When a (100) thin film of Ag2NiSn (about 9 Å thick (on the ordered crystal's own axes), with Co for the outermost Ni) is calculated with GGA-PBEsol, the electronic density of states near the Fermi level (within about 0.2 eV) is 0.771 states/eV per atom, the spin polarisation in the vicinity of the Fermi level is -29.42 % and the largest single-site spin moment (m_max) is 1.282 Bohr magnetons. When the (110) facet of TiNbRu2 (Fm-3m) (4.4 Å film) is calculated with r²SCAN (remark: doubtful), the electronic density of states near the Fermi level (within about 0.2 eV) is 0.810 states/eV per atom.